Simulation summary

r2SCAN+rVV10 predicts that the band of the rock of CH3 bonded to Si (mixed with the symmetric Si-O stretch of O bonded to two Si; the highest in wavenumber of 3 such; 2 modes per cell) at the reacting site after the step O-H* + O-SiMe2(NMe2)* → (O)2SiMe2* + HNMe2 (earlier: SiMe2(NMe2)2 binds at O-H and loses NMe2 as HNMe2) on amorphous SiO2 slab bearing 4.1 OH per square nanometer of surface (slab model with a cell area of 1.5 nm²) (remark: one small patch, and a learned potential made the glass; the product may have lower forms) has a share of the assigned vibration in the band of 52 %.